ordered InTe0.5S2.5 in P-1, no. 2 by HSE06+D3 -> calculated direct band gap 2.12 eV, ρ_calc 4.69 g/cm^3
Fe3GaO4F4 in Pm, no. 6 by r2SCAN+U -> calculated direct band gap 2.71 eV
BaRu2O6 in P-31m, no. 162 by HSE06 -> calculated direct band gap 2.30 eV, ρ_calc 5.42 g/cm^3, energy above the lowest-energy combination of other phases -47 meV/atom
BaGe2O4 in P21/c by r²SCAN -> calculated direct band gap 3.80 eV
AgIn2O2(OH)4 in P-1, no. 2 by HSE06 -> calculated direct band gap 3.01 eV, calculated SOC-corrected band gap 2.66 eV
HfNb2O7 in Cm by r2SCAN+rVV10 -> calculated direct band gap 3.06 eV
HgTeS3 in P-1, no. 2 by r²SCAN -> calculated direct band gap 1.86 eV
Co2Mn5S8 in Cm, no. 8 by HSE06 -> calculated direct band gap 1.38 eV
Ba4CaGd3Y4O15 in Pm, no. 6 by HSE06 -> calculated direct band gap 2.59 eV
Na2VI4 in I4_1/amd, no. 141 by r2SCAN+U+rVV10 -> calculated direct band gap 2.80 eV
VS in Pmmn, no. 59 by HSE06 -> calculated direct band gap 2.42 eV
SrSiF6 in R-3, no. 148 by PBE0 -> calculated direct band gap 10.28 eV, ρ_calc 2.92 g/cm^3
ZnTiN2 in Pmc2_1, no. 26 by HSE06 -> calculated direct band gap 3.48 eV
CsK6NaGe6Si2 in Pa-3, no. 205 by HSE06 -> calculated direct band gap 2.17 eV
TlMg2OsO6 in P1, no. 1 by HSE06 -> calculated direct band gap 2.09 eV, ρ_calc 7.55 g/cm^3
Cd3IrO6 in P2/c, no. 13 by HSE06 -> calculated direct band gap 1.65 eV